Calculations on AlCsAsH (space group P3m1) (ε_biax = +0.8% in the (0001) plane) with HSE06 (remark: doubtful) yield a reciprocal of the direction-averaged inverse hole effective mass of 0.386 mₑ.
With r2SCAN+D3(BJ)-ATM, we obtain for C18H10Cl2 (space group P-1) a reciprocal of the direction-averaged inverse hole effective mass of 3.346 mₑ.
Calculations on C7H8N4O (space group P2_1) with LDA yield a reciprocal of the direction-averaged inverse hole effective mass of 2.748 mₑ.
Calculations on K2Sn4SeS7 (space group P1) (+2% biaxial strain in the (010) plane) with r2SCAN yield a reciprocal of the direction-averaged inverse hole effective mass of 2.741 mₑ, a strain energy Es of 2.620 meV atom⁻¹ and a mean in-plane stress σ∥ (positive = tensile) of 0.721 GPa.
Calculations on ordered Cd0.375Hg0.625O (space group P1) (external pressure of 8 GPa) with rev-vdW-DF2 (remark: doubtful) yield a reciprocal of the direction-averaged inverse hole effective mass of 1.050 mₑ.
With PBEsol, we obtain for ordered Sn1.5Si1.5N4 (space group Pm) (remark: doubtful) a reciprocal of the direction-averaged inverse hole effective mass of 2.103 mₑ.
Calculations on bcc argon with GLLB-SC (remark: doubtful) yield a reciprocal of the direction-averaged inverse hole effective mass of 4.644 mₑ.
Calculations on SrNaSbCl6 (space group P312) (in the NaCaSbCl6 lattice) with r2SCAN yield a reciprocal of the direction-averaged inverse hole effective mass of 1.188 mₑ, a shear modulus (VRH average) of 8.73 GPa, a Hill-averaged Young's modulus of 23.64 GPa, a C11 of 42.29 GPa and a C12 of 27.37 GPa.
With PBEsol, we obtain for CsAg2AuS2 (space group C2/c) a reciprocal of the direction-averaged inverse hole effective mass of 0.495 mₑ.
With r2SCAN+rVV10, we obtain for CTe2 (space group Pnma) a reciprocal of the direction-averaged inverse hole effective mass of 0.581 mₑ.
Calculations on ZnAg2SiO4 (space group Pc) (ε_biax = -0.8% in the (001) plane) with PBEsol (remark: doubtful) yield a reciprocal of the direction-averaged inverse hole effective mass of 3.194 mₑ.
With LAK, we obtain for ScIn2GaN4 (space group Cmmm) (remark: doubtful) a reciprocal of the direction-averaged inverse hole effective mass of 0.492 mₑ.
With OFR2, we obtain for SnRb2Se2O8 (space group R-3m) a reciprocal of the direction-averaged inverse hole effective mass of 2.459 mₑ.
Calculations on TiSi4C5 (space group R3m) with PBEsol yield a reciprocal of the direction-averaged inverse hole effective mass of 0.899 mₑ.
With r2SCAN+rVV10, we obtain for ordered In0.2Al0.8As0.2Sb0.8 (space group I-4) (external pressure of 1 GPa) a reciprocal of the direction-averaged inverse hole effective mass of 0.203 mₑ.
With LDA, we obtain for ordered W0.25Mo0.75Se2 (space group P-6m2) (ε_biax = -2% in the (0001) plane) (remark: doubtful) a reciprocal of the direction-averaged inverse hole effective mass of 0.627 mₑ.